Simulation summary

- CaIn2 (P63/mmc), +2.4% biaxial strain in the (0001) plane: revTPSS DOS within ~0.2 eV of E_F 0.197 states/eV per atom